[r2SCAN+D3(BJ)-ATM] cubic TaRh7 in Fm-3m, cubic: electronic density of states near the Fermi level (within about 0.4 eV) = 0.991 states/eV per atom